WLa3O7(001) surface (P21/m, No. 11), terminated by a half-occupied layer of O, with O and O beneath, from the bulk band edges by HSE06 => EA 2.2 eV
Zr3SiC (Cmcm, No. 63), neutral Vac_{C}, carbon-rich environment by r2SCAN => ΔE_f 2.4 eV
CdMgSe2 (P-4m2, No. 115), Eu_{Cd}, optimal growth conditions for forming the defect by r2SCAN+rVV10 with HSE06 band edges => defect formation enthalpy with the Fermi energy at midgap 1.17 eV
MoS2 (P63/mmc, No. 194) by r2SCAN+rVV10 => energy cost of exfoliation per unit area (ΔE_exf) 14.6 meV/Å², E_exf 42 meV atom⁻¹, exfoliation energy E_exf referenced to a more stable stacking sequence 22.8 meV/Å², ionisation energy of the monolayer 6.17 eV
Ti3Ca2O8 (C2/m, No. 12), Co_{Ti}, 2a site at x = 0, y = 0, z = 0, growth conditions giving the lowest defect formation energy by r2SCAN with HSE06 band edges (remark: further charges may be stable) => defect formation enthalpy with the Fermi energy at midgap 0.87 eV
T2-Al2MgC2 (P-3m1, No. 164), Vac_{C} by r2SCAN with HSE06 band edges => unpaired-spin count for q = +2 0.00, unpaired-spin count for q = +1 1, unpaired-spin count for q = 0 2, unpaired-spin count for q = -1 1, unpaired-spin count for q = -2 0.00
ZnO, S_{O}-N_{O} associate by HSE06 (remark: N_O–S_O(+4) may not be converged; N_O–S_O can rearrange into a lower defect) => charge-state transition level (4+/3+) referenced to the VBM 0.19 eV, charge-state transition level (4+/3+) under the CBM 2.34 eV
GaNdBaO4 (P212121, No. 19), Vac_{Ba}, optimal growth conditions for forming the defect by r2SCAN with HSE06 band edges (remark: further charges may be stable) => formation energy E_f of the defect with charge +2 for a Fermi level at the top of the valence band 2.97 eV, formation energy E_f of the defect with charge +1 for a Fermi level at the top of the valence band 4.12 eV, formation energy E_f of the defect with charge 0 for a Fermi level at the top of the valence band 3.64 eV, formation energy E_f of the defect with charge -1 for a Fermi level at the top of the valence band 4.79 eV, formation energy E_f of the defect with charge -2 for a Fermi level at the top of the valence band 5.99 eV
V5Ge3 (P63/mcm, No. 193), neutral Va_{Ge}, germanium-rich environment by r2SCAN => ΔE_f 3.3 eV
Mn3Al2B2 (Cmmm), (061) surface, ending in B over Mn by r2SCAN => work function Φ 4.6 eV
monazite-type BiPO4, Li_{i} by r2SCAN with HSE06 band edges (remark: further charges may be stable) => unpaired-spin count for q = +1 0.00, unpaired-spin count for q = 0 1
1:2 ordered perovskite Nb2MgBa3O9, Nb_{Mg} by HSE06 => charge-state transition level (3+/2+) referenced to the VBM 3.67 eV, charge-state transition level (3+/2+) under the CBM 0.60 eV, charge-state transition level (2+/0) referenced to the VBM 3.80 eV, charge-state transition level (2+/0) under the CBM 0.47 eV
monoclinic ZrO2 (P21/c, No. 14), Hf_{Zr}-C_{O} associate by PBE0 => binding energy E_b (C_{O}³⁺ + Hf_{Zr}⁰ -> (C_{O}-Hf_{Zr})³⁺, isolated defects minus complex) -0.05 eV, binding energy E_b (C_{O}⁺ + Hf_{Zr}⁰ -> (C_{O}-Hf_{Zr})⁺, isolated defects minus complex) 0.01 eV, binding energy E_b (C_{O}²⁻ + Hf_{Zr}⁰ -> (C_{O}-Hf_{Zr})²⁻, isolated defects minus complex) -0.04 eV
β-Si3N4 (P63/m, No. 176), Ti_{Si}-C_{Si} associate by HSE06 (remark: some electrons of C_Si–Ti_Si(-4) may be the host's own; C_Si–Ti_Si(-4) may not be converged; C_Si(-4) can rearrange into a lower defect; some electrons of C_Si(-4) may be the host's own; C_Si(-4) may not be converged) => binding energy E_b (Fermi level at the conduction band minimum, isolated defects minus complex) -0.89 eV
ZnMg2N2(211) surface (I4/mmm, No. 139), Mg-terminated, with N beneath by r2SCAN => mean of the two principal surface stresses (tension positive) 0.6 N/m
tetragonal VLaO4, F_{O} by r2SCAN with HSE06 band edges => zero-phonon line for hole capture in charge state 0 3.43 eV, relaxation energy for hole capture in charge state 0 1.14 eV, ⟨ħω⟩ (h⁺ capture, initial q = 0) 81 meV, lower bound on the Huang–Rhys factor S for hole capture in charge state 0 14.1, classical energy barrier for hole capture by multiphonon emission at charge 0 1.15 eV, emission maximum assuming radiative hole capture by a center of charge 0 2.29 eV